Computed values

formula; system; functional; remark; result
amorphous Si3N4 with 4.3 NH2 and 4.3 NH per nm²; MoOF4 adsorbed, 1.16 nm² cell; r2SCAN+rVV10; "an electron probably moves on adsorption; one patch of a glass that a learned potential made; the slab has a lower form"; "shortest distance from the molecule's Mo to the surface's N 2.41 Å; shortest distance from the molecule's F to the surface's H 2.14 Å; Bader net charge of the adsorbate -0.18 e"
NH2/NH3-terminated AlN(0001), with NH2 on 3/4 and NH3 on 1/4 of the topmost Al atoms; MoO2Cl2 adsorbed, 1.00 nm² cell; r2SCAN+rVV10; "includes a surface proton's move; the polar slab has an unscreened field"; "shortest distance from the molecule's Mo to the surface's N 1.78 Å; shortest distance from the molecule's O to the surface's H 1.53 Å; shortest distance from the molecule's Cl to the surface's H 2.18 Å; max. Δd/d0 of the molecule's Mo-Cl bonds on adsorption 15 %; Bader net charge of the adsorbate -0.87 e"